compound & symmetry & functional & remark & energy of formation [eV per atom] & experimental value \\
\hline
BaMgHfTiO6 & No. 47 & PBEsol & - & -2.99 & - \\
NiMnV2O7 & No. 5 & r2SCAN & doubtful: it includes the strain energy of another functional's geometry & -2.26 & - \\
BaPbZrHfO6 & Pmmm & MACE-MPA-0 (machine-learned potential) & - & -3.04 & - \\
GeAs2S2Te2 & No. 44 & PBE & - & 0.03 & - \\
TlNiO3 & No. 161 & LDA & doubtful: it includes the strain energy of another functional's geometry & -0.88 & - \\
Na2ZnGe & No. 63 & PBE & - & -0.15 & - \\
Zn4ZrP2As2 & No. 123 & PBEsol & - & -0.27 & - \\
Co3Cu5 & P2/m & PBE & - & 0.15 & - \\
Y2Sc2GaN5 & R3m & PBEsol & - & -1.55 & - \\
GeSi7 & P-43m & PBEsol & - & 0.01 & - \\
CoNi2P3 & No. 36 & PBE & - & -0.49 & - \\
EuLa3Pt2Al14 & Imm2 & PBE+U & - & -0.60 & - \\
Zn4HfSnO8 & No. 10 & SCAN & doubtful: it includes the strain energy of another functional's geometry & -2.14 & - \\
Sc2Ge2O5 & No. 164 & LDA & doubtful: it includes the strain energy of another functional's geometry & -2.43 & - \\
SiC & P63/mmc & r²SCAN+rVV10 & doubtful: it includes the strain energy of another functional's geometry & 0.48 & SiC (3C, F-43m): formation enthalpy -62.7 kJ/mol (298 K) \\
CoNiSi & No. 156 & PBE & - & -0.44 & - \\